{"formula": "TlAlS2", "sg": "C2/c", "xc": "DFT-r2SCAN", "atomic volume [Å3/atom]": 26}